First-principles data

a study of an altermagnet's splitting in HSE06 (with r2SCAN's k-mesh correction) predicts that CuFeS2 (space group Pna21) has a mean AM spin splitting at the HSE06 level of 0.011 eV. a study of an altermagnet's splitting in HSE06 (with r2SCAN's k-mesh correction) gives TiTcO4 (space group I41md) (remark: from a coarse k-mesh) a mean AM spin splitting at the HSE06 level of 0.160 eV. a test of r2SCAN+U's magnetic order (no splitting calculated) predicts that MnTaO3F (space group Cc) has a mean AM spin splitting at the HSE06 level of 0.000 eV. a test of r2SCAN+rVV10's magnetic order (no splitting calculated) predicts that ordered VSe0.5S0.5 (space group P-6m2) has a mean AM spin splitting at the HSE06 level of 0.000 eV. a test of r2SCAN+U's magnetic order (no splitting calculated) predicts that FePdF6 (space group P-1) has a mean AM spin splitting at the HSE06 level of 0.000 eV. a study of an altermagnet's splitting in HSE06 (with r2SCAN+U's k-mesh correction) gives CsVF4 (space group P4/mmm) a mean AM spin splitting at the HSE06 level of 0.002 eV. a study of an altermagnet's splitting in HSE06 (with r2SCAN+U's k-mesh correction) predicts that CuMnVO5 (space group C2/c) (remark: from a coarse k-mesh) has a mean AM spin splitting at the HSE06 level of 0.110 eV. a study of an altermagnet's splitting in HSE06 (with r2SCAN+U's k-mesh correction) gives KCoF4 (space group C2/c) a mean AM spin splitting at the HSE06 level of 0.024 eV. a test of r2SCAN+U+rVV10's magnetic order (no splitting calculated) predicts that VF4 (space group I41md) has a mean AM spin splitting at the HSE06 level of 0.000 eV. a study of an altermagnet's splitting in HSE06 (with r2SCAN's k-mesh correction) gives KCuCoO3 (space group C2/c) (remark: from a coarse k-mesh) a mean AM spin splitting at the HSE06 level of 0.253 eV. a test of r2SCAN+U+rVV10's magnetic order (no splitting calculated) predicts that Co2O3 (space group R-3c) has a mean AM spin splitting at the HSE06 level of 0.000 eV. a test of r2SCAN's magnetic order (no splitting calculated) predicts that Li4CuF7 (space group F-43m) has a mean AM spin splitting at the HSE06 level of 0.000 eV.